[r2SCAN+D3(BJ)-ATM] Ta5VPt2 (P-4m2), Al replacing Pt, 1 of 8 replaced (remark: doubtful: it includes the strain energy of another functional's geometry): substitution energy E_sub = 0.80 eV
[r²SCAN] Ru3Ni (P-6m2), Au replacing Ni, 1 of 9 replaced: substitution energy E_sub = 0.49 eV
[r²SCAN] SrMgAu2Ga2 (P-3m1), In substituting for Mg, 1 in 9 (remark: doubtful): substitution energy E_sub = 0.85 eV
[r2SCAN+D3(BJ)] Y8Bi3SbTe4 (R-3m), Se replacing Te (site 1 of 2), 1 of 8 replaced: substitution energy E_sub = -0.59 eV
[vdW-DF-cx] Ca2SnO4 (Pbam), Rh replacing Ca, 1 of 8 replaced (remark: doubtful: it includes the strain energy of another functional's geometry): substitution energy E_sub = 7.77 eV
[r²SCAN] tau-MnAl (P4/mmm), Cr substituting for Al, 1 in 16 (remark: doubtful): substitution energy E_sub = 0.72 eV
[PET-OMat-S+D3(BJ) (machine-learned potential)] Hf2PtS6 (P-3m1), As replacing S (site 3 of 3), 1 of 24 replaced: substitution energy E_sub = 2.88 eV
[HSE06] CaZnO2 (Pnma), Lu replacing Ca, 1 of 8 replaced: substitution energy E_sub = 0.25 eV